Computed values

one adsorbed Al atom at a B-type step (triangular microfacet) of Al(111) with an alternating Al–In step edge was studied in RPBE (remark: the adatom is metastable, as it's lower once it enters or rearranges the surface; the added element's arrangement is assumed), where its ΔE(terrace → step foot) equals -0.449 eV.